Formula & Space group & System & Theory & Strain energy E$_{s}$ [meV atom⁻¹] & Average in-plane stress (σ$_{xx}$ + σ$_{yy}$)/2 (tensile > 0) [GPa] \\
\hline
In$_{3}$AlNAs$_{3}$ & P3m1 & biaxial ε$_{∥}$ = -1.2%, (0001) plane & PET-OMat-S (machine-learned potential) & 2.618 & -1.435 \\